Simulation summary

| Compound | Symmetry | Theory | Result |
|---|---|---|---|
| Pb3SiGe4 | #38 | HSE | D(E) averaged from about 0.2 eV below to about 0.2 eV above E_F 0.101 states/eV per atom; G_H 27.66 GPa; isotropic Young's modulus in the Voigt–Reuss–Hill (VRH) scheme 69.70 GPa; Poisson's ratio ν_H in the Hill approximation 0.260; polycrystalline P-wave velocity 3.553 km/s; polycrystalline transverse sound velocity 2.023 km/s |
| WSn2SSe5 | #156 | mBEEF | D(E) averaged from about 0.2 eV below to about 0.2 eV above E_F 0.189 states/eV per atom |
| Al3SbTe2 | #71 | OFR2 | D(E) averaged from about 0.2 eV below to about 0.2 eV above E_F 0.288 states/eV per atom |
| Nb2Cr3Co | R-3m | GGA-PBEsol | D(E) averaged from about 0.2 eV below to about 0.2 eV above E_F 1.561 states/eV per atom; G_H 74.82 GPa; isotropic Young's modulus in the Voigt–Reuss–Hill (VRH) scheme 203.8 GPa; C11 347.1 GPa; C12 218.8 GPa; C13 170.3 GPa |